## orthorhombic InS (Pnnm)
DFT (PBEsol) results
E_f: -0.55 eV per atom
experiment: formation enthalpy -138.1 kJ/mol (298.15 K)

## MoSeTe (Pm), sheet, 1 layer
optB88-vdW results
electron affinity χ: 3.75 eV